crystal, case, method, remark, result
Ge dangling bond bonded to two Si atoms and one Ge atom near the interface between SiO2 and fully relaxed Si0.75Ge0.25(001), "0.9 Å into the Si0.75Ge0.25 from interface 1, total charge +1, reaction: Ge-H + H on an anion → bare Ge + H2", HISS, one path at one site in one model; the same calculation in HSE06 missed its lab check, reverse barrier 0.47 eV
otherwise hydrogen-covered silicon (110) surface, "reaction SiH3* + H* → SiH2* + H2(g) (elimination from an adsorbed fragment; the group's H leaves with the other site's H) at two bonded surface atoms (Si-SiH3 and Si-H), 1.25 nm² cell", HSE06-D3(BJ)//r2SCAN+rVV10, not checked against measurements; the path's product lies well above the lowest, reverse activation energy from the adsorbed products 0.16 eV
OH-covered SiO2 (101) surface (α-cristobalite model) with 4.9 (Si-O)3Si-OH groups per nm², "etch step (*CH2)2(*O)SiF + H(g) → (*CH2)(*O)SiF• + *CH3 (H• breaking the Si-C back bond, from the C side; CH2 in place of two of the site's O neighbours), 1.63 nm² cell", RPBE//r2SCAN+rVV10, r2SCAN+rVV10 missed its lab check on barriers; semilocal DFT tends to lower or remove radicals' barriers; the product probably lies well above its usual form, reverse barrier 1.21 eV